Simulation summary

1. eta2-AlCu (space group C2/m, #12), gallium-for-copper substitution (Ga_Cu) (site 2 of 3), 6.67% Ga: r2SCAN meta-GGA DOS within ~0.4 eV of E_F 0.212 states/eV per atom
2. Ti4ZnN3 (space group P63/mmc, #194), bismuth-for-titanium substitution (Bi_Ti) (6-fold site), 12.5% Bi: optB88-vdW DOS within ~0.4 eV of E_F 0.489 states/eV per atom
3. Sc4BiTe3 (space group I4/mmm), Pb substituting for Bi, 1 in 4: DFT (PBEsol) DOS within ~0.4 eV of E_F 0.636 states/eV per atom
4. W3Mo5N4 (space group Pmm2, #25), neutral missing tungsten atom (v_W) (site 1 of 3), 24-atom cell: AM05 DOS within ~0.4 eV of E_F 0.555 states/eV per atom
5. CaAuIn (space group Pnma), Pb substituting for In, 12.5% Pb: BLYP DOS within ~0.4 eV of E_F 0.487 states/eV per atom
6. Cu3Au-type PtCu3: HSE12s DOS within ~0.4 eV of E_F 0.241 states/eV per atom
7. Hf5Te4 (space group I4/m, #87), molybdenum-for-hafnium substitution (Mo_Hf) (12-fold site), 1 in 15: r2SCAN meta-GGA DOS within ~0.4 eV of E_F 0.476 states/eV per atom
8. TaSe3 (space group P21/m), Mg substituting for Ta (site 2 of 2), 1 in 8: rVV10 DOS within ~0.4 eV of E_F 0.314 states/eV per atom
9. LaPdNiSb2 (space group P4/nmm, #129), neutral missing nickel atom (v_Ni), 30-atom cell: r2SCAN+rVV10 DOS within ~0.4 eV of E_F 0.436 states/eV per atom
10. ZrIBr2 (space group Ama2): TM (remark: doubtful: the cell's symmetry or starting geometry may have kept it from a lower structure) DOS within ~0.4 eV of E_F 0.646 states/eV per atom
11. Ca3GaN (space group Pm-3m, #221), phosphorus-for-nitrogen substitution (P_N), 1 in 7: DFT (PBEsol) (remark: doubtful: the average over energy may be far from the value at the Fermi level itself, and can even change the other way) DOS within ~0.4 eV of E_F 0.705 states/eV per atom
12. Ba2SrCr2O8 (space group R3m, #160), fluorine-for-oxygen substitution (F_O) (site 1 of 4), 1 in 16: SOGGA DOS within ~0.4 eV of E_F 0.352 states/eV per atom, spin polarisation near the Fermi level 98.44 %, cell spin magnetic moment 5 Bohr magnetons, largest local magnetic moment (spin contribution) 1.670 Bohr magnetons
13. In4HgSeTe2 (space group P2/m, #10), gallium-for-mercury substitution (Ga_Hg), 1 in 4: N12 DOS within ~0.4 eV of E_F 0.372 states/eV per atom
14. NiAs-type PtSn, yttrium-for-platinum substitution (Y_Pt), 1 in 16: r2SCAN meta-GGA DOS within ~0.4 eV of E_F 0.404 states/eV per atom
15. Sc5Si3 (space group P63/mcm, #193), tin-for-scandium substitution (Sn_Sc) (15-fold site), 1 in 20: HSE03 DOS within ~0.4 eV of E_F 0.487 states/eV per atom
16. Pt3Al (space group I4/mcm, #140), nickel-for-aluminum substitution (Ni_Al), 25% Ni: AM05+SOC DOS within ~0.4 eV of E_F 0.923 states/eV per atom, cell spin magnetic moment 1.163 Bohr magnetons, largest local magnetic moment (spin contribution) 0.645 Bohr magnetons, largest orbital moment magnitude on any atom 0.039 Bohr magnetons
17. Ba2Pd6SiP (space group R-3m, #166), neutral barium interstitial (Ba_i), 30-atom cell: r2SCAN meta-GGA DOS within ~0.4 eV of E_F 0.372 states/eV per atom
18. NbRh (space group P2/m, #10): GAM DOS within ~0.4 eV of E_F 1.016 states/eV per atom
19. Hf3TaRu4 (space group P4/mmm, #123), neutral missing tantalum atom (v_Ta), 32-atom cell: HISS DOS within ~0.4 eV of E_F 0.115 states/eV per atom
20. Nb6CuAsP (space group P-6): AM05 DOS within ~0.4 eV of E_F 0.768 states/eV per atom
21. HfNb2Sb (space group Cmcm): rev-vdW-DF2 DOS within ~0.4 eV of E_F 0.739 states/eV per atom
22. Ba2CuO3 (space group Immm, #71), hafnium-for-copper substitution (Hf_Cu), 1 in 5: vdW-DF3-opt2 DOS within ~0.4 eV of E_F 0.105 states/eV per atom
23. TiRuP (space group P31m): MS0 DOS within ~0.4 eV of E_F 0.566 states/eV per atom
24. Ti2Mo2Ru (space group I4/mmm, #139), zirconium-for-titanium substitution (Zr_Ti), 1 in 10: DFT (PBEsol) DOS within ~0.4 eV of E_F 0.534 states/eV per atom